Calculated properties

## gaseous Sn(SiH3)2, name: bis(silyl)tin
G0W0@ωB97X-D3(BJ)//ωB97X-D3(BJ) results
remark: not checked against measurements
IE of occupied level 2, numbered from the top with degenerate levels merged: 9.1 eV
IE of occupied level 3, numbered from the top with degenerate levels merged: 12.2 eV
IE of occupied level 4, numbered from the top with degenerate levels merged: 12.6 eV
IE of occupied level 5, numbered from the top with degenerate levels merged: 14.3 eV
IE of occupied level 6, numbered from the top with degenerate levels merged: 17.3 eV
IE of occupied level 7, numbered from the top with degenerate levels merged: 18.1 eV

## gaseous Ca(O2CH)2, name: bis(formato)calcium
G0W0@ωB97X-D3(BJ)//ωB97X-D3(BJ) results
remark: not checked against measurements
IE of occupied level 2, numbered from the top with degenerate levels merged: 12.1 eV
IE of occupied level 3, numbered from the top with degenerate levels merged: 15.3 eV
IE of occupied level 4, numbered from the top with degenerate levels merged: 16.1 eV
IE of occupied level 5, numbered from the top with degenerate levels merged: 16.9 eV
IE of occupied level 6, numbered from the top with degenerate levels merged: 20.2 eV
IE of occupied level 7, numbered from the top with degenerate levels merged: 30.4 eV

## gaseous In(O2CH), name: (formato)indium
G0W0@ωB97X-D3(BJ)//ωB97X-D3(BJ) results
remark: not checked against measurements
IE of occupied level 2, numbered from the top with degenerate levels merged: 11.0 eV
IE of occupied level 3, numbered from the top with degenerate levels merged: 12.9 eV
IE of occupied level 4, numbered from the top with degenerate levels merged: 14.9 eV
IE of occupied level 5, numbered from the top with degenerate levels merged: 15.6 eV
IE of occupied level 6, numbered from the top with degenerate levels merged: 16.5 eV
IE of occupied level 7, numbered from the top with degenerate levels merged: 19.8 eV

## gaseous SnMe3(SiCl3), name: trimethyl(trichlorosilyl)tin
G0W0@ωB97X-D3(BJ)//ωB97X-D3(BJ) results
remark: not checked against measurements
IE of occupied level 2, numbered from the top with degenerate levels merged: 10.5 eV
IE of occupied level 3, numbered from the top with degenerate levels merged: 11.6 eV
IE of occupied level 4, numbered from the top with degenerate levels merged: 11.9 eV
IE of occupied level 5, numbered from the top with degenerate levels merged: 12.6 eV
IE of occupied level 6, numbered from the top with degenerate levels merged: 13.2 eV
IE of occupied level 7, numbered from the top with degenerate levels merged: 14.1 eV

## gaseous InCl(NH2)2, name: diamidochloroindium
G0W0@ωB97X-D3(BJ)//ωB97X-D3(BJ) results
remark: not checked against measurements
IE of occupied level 2, numbered from the top with degenerate levels merged: 10.3 eV
IE of occupied level 3, numbered from the top with degenerate levels merged: 11.2 eV
IE of occupied level 4, numbered from the top with degenerate levels merged: 11.4 eV
IE of occupied level 5, numbered from the top with degenerate levels merged: 12.1 eV
IE of occupied level 6, numbered from the top with degenerate levels merged: 12.9 eV
IE of occupied level 7, numbered from the top with degenerate levels merged: 15.1 eV

## gaseous SnH2(CO), name: carbonyldihydridotin
G0W0@ωB97X-D3(BJ)//ωB97X-D3(BJ) results
remark: not checked against measurements
IE of occupied level 2, numbered from the top with degenerate levels merged: 10.7 eV
IE of occupied level 3, numbered from the top with degenerate levels merged: 13.6 eV
IE of occupied level 4, numbered from the top with degenerate levels merged: 17.2 eV
IE of occupied level 5, numbered from the top with degenerate levels merged: 17.6 eV
IE of occupied level 6, numbered from the top with degenerate levels merged: 20.4 eV
IE of occupied level 7, numbered from the top with degenerate levels merged: 36.6 eV

## gaseous GaH3(CO), name: carbonyltrihydridogallium
G0W0@ωB97X-D3(BJ)//ωB97X-D3(BJ) results
remark: not checked against measurements
IE of occupied level 2, numbered from the top with degenerate levels merged: 13.8 eV
IE of occupied level 3, numbered from the top with degenerate levels merged: 17.2 eV
IE of occupied level 4, numbered from the top with degenerate levels merged: 18.0 eV
IE of occupied level 5, numbered from the top with degenerate levels merged: 20.8 eV
IE of occupied level 6, numbered from the top with degenerate levels merged: 25.8 eV
IE of occupied level 7, numbered from the top with degenerate levels merged: 37.1 eV

## gaseous InMe(NH3), name: ammine(methyl)indium
G0W0@ωB97X-D3(BJ)//ωB97X-D3(BJ) results
remark: not checked against measurements
IE of occupied level 2, numbered from the top with degenerate levels merged: 10.4 eV
IE of occupied level 3, numbered from the top with degenerate levels merged: 12.6 eV
IE of occupied level 4, numbered from the top with degenerate levels merged: 12.9 eV
IE of occupied level 5, numbered from the top with degenerate levels merged: 12.9 eV
IE of occupied level 6, numbered from the top with degenerate levels merged: 17.4 eV
IE of occupied level 7, numbered from the top with degenerate levels merged: 20.7 eV

## gaseous InHCl2, name: dichlorohydridoindium
G0W0@ωB97X-D3(BJ)//ωB97X-D3(BJ) results
remark: not checked against measurements
IE of occupied level 2, numbered from the top with degenerate levels merged: 11.7 eV
IE of occupied level 3, numbered from the top with degenerate levels merged: 12.1 eV
IE of occupied level 4, numbered from the top with degenerate levels merged: 12.7 eV
IE of occupied level 5, numbered from the top with degenerate levels merged: 12.8 eV
IE of occupied level 6, numbered from the top with degenerate levels merged: 15.4 eV
IE of occupied level 7, numbered from the top with degenerate levels merged: 24.0 eV

## gaseous SnF3(NH2), name: amidotrifluorotin
G0W0@ωB97X-D3(BJ)//ωB97X-D3(BJ) results
remark: not checked against measurements
IE of occupied level 2, numbered from the top with degenerate levels merged: 14.7 eV
IE of occupied level 3, numbered from the top with degenerate levels merged: 15.0 eV
IE of occupied level 4, numbered from the top with degenerate levels merged: 15.2 eV
IE of occupied level 5, numbered from the top with degenerate levels merged: 16.2 eV
IE of occupied level 6, numbered from the top with degenerate levels merged: 16.2 eV
IE of occupied level 7, numbered from the top with degenerate levels merged: 18.1 eV

## gaseous SbMe2(iPr), name: isopropyldimethylantimony
G0W0@ωB97X-D3(BJ)//ωB97X-D3(BJ) results
remark: not checked against measurements
IE of occupied level 2, numbered from the top with degenerate levels merged: 9.8 eV
IE of occupied level 3, numbered from the top with degenerate levels merged: 10.5 eV
IE of occupied level 4, numbered from the top with degenerate levels merged: 12.2 eV
IE of occupied level 5, numbered from the top with degenerate levels merged: 13.7 eV
IE of occupied level 6, numbered from the top with degenerate levels merged: 14.0 eV
IE of occupied level 7, numbered from the top with degenerate levels merged: 14.3 eV

## gaseous InH(OMe)2, name: hydridodimethoxoindium
G0W0@ωB97X-D3(BJ)//ωB97X-D3(BJ) results
remark: not checked against measurements
IE of occupied level 2, numbered from the top with degenerate levels merged: 10.1 eV
IE of occupied level 3, numbered from the top with degenerate levels merged: 10.3 eV
IE of occupied level 4, numbered from the top with degenerate levels merged: 10.7 eV
IE of occupied level 5, numbered from the top with degenerate levels merged: 12.8 eV
IE of occupied level 6, numbered from the top with degenerate levels merged: 14.1 eV
IE of occupied level 7, numbered from the top with degenerate levels merged: 14.5 eV

## gaseous SnCl2(py), name: dichloro(pyridine)tin
G0W0@ωB97X-D3(BJ)//ωB97X-D3(BJ) results
remark: not checked against measurements
IE of occupied level 2, numbered from the top with degenerate levels merged: 10.3 eV
IE of occupied level 3, numbered from the top with degenerate levels merged: 10.7 eV
IE of occupied level 4, numbered from the top with degenerate levels merged: 10.8 eV
IE of occupied level 5, numbered from the top with degenerate levels merged: 11.1 eV
IE of occupied level 6, numbered from the top with degenerate levels merged: 11.5 eV
IE of occupied level 7, numbered from the top with degenerate levels merged: 11.9 eV

## gaseous AlH2(SiMe3), name: dihydrido(trimethylsilyl)aluminium
G0W0@ωB97X-D3(BJ)//ωB97X-D3(BJ) results
remark: not checked against measurements
IE of occupied level 2, numbered from the top with degenerate levels merged: 10.9 eV
IE of occupied level 3, numbered from the top with degenerate levels merged: 11.0 eV
IE of occupied level 4, numbered from the top with degenerate levels merged: 11.1 eV
IE of occupied level 5, numbered from the top with degenerate levels merged: 13.6 eV
IE of occupied level 6, numbered from the top with degenerate levels merged: 13.8 eV
IE of occupied level 7, numbered from the top with degenerate levels merged: 13.8 eV

## gaseous SbEt3, name: triethylantimony
G0W0@ωB97X-D3(BJ)//ωB97X-D3(BJ) results
remark: not checked against measurements
IE of occupied level 2, numbered from the top with degenerate levels merged: 9.8 eV
IE of occupied level 3, numbered from the top with degenerate levels merged: 12.3 eV
IE of occupied level 4, numbered from the top with degenerate levels merged: 12.7 eV
IE of occupied level 5, numbered from the top with degenerate levels merged: 12.9 eV
IE of occupied level 6, numbered from the top with degenerate levels merged: 13.2 eV
IE of occupied level 7, numbered from the top with degenerate levels merged: 13.8 eV